Simulation summary

formula, space group, system, theory, computed direct band gap [eV]
monoclinic zinc tungstate, P2₁/c, "(001) slab, film thickness 10.3 Å", DFT-HSE06, 3.920